Simulation summary

## TiIrO4 in Pmn21
HSE results
computed band gap: 0.0 eV